Computed values

Calculations on iridium diffusing by the vacancy mechanism in AlTa2C [P6_3/mmc] (replacing aluminum, with an aluminum-site vacancy as its partner) with optB86b-vdW on r²SCAN geometries (remark: the same calculation in r2SCAN missed its lab check) yield an activation energy of diffusion at a fixed vacancy concentration of 0.86 eV.

With optB86b-vdW on r²SCAN geometries, we obtain for lithium diffusing by the vacancy mechanism in Al2Pt [Fm-3m] (replacing aluminum, with an aluminum-site vacancy as its partner) (remark: the same calculation in r2SCAN missed its lab check) an activation energy of diffusion at a fixed vacancy concentration of 0.89 eV.

With PBEsol on r²SCAN geometries, we obtain for molybdenum diffusing by the vacancy mechanism in AlIr [Pm-3m] (replacing aluminum, with an aluminum-site vacancy as its partner) (remark: the same calculation in r2SCAN missed its lab check) an activation energy of diffusion at a fixed vacancy concentration of 3.31 eV.

With r2SCAN meta-GGA, we obtain for rhodium diffusing by the vacancy mechanism in AlOs [Pm-3m] (replacing aluminum, with an aluminum-site vacancy as its partner) (remark: this method missed its lab check; a lower, disordered structure isn't counted; an upper bound) an activation energy of diffusion at a fixed vacancy concentration of 3.78 eV.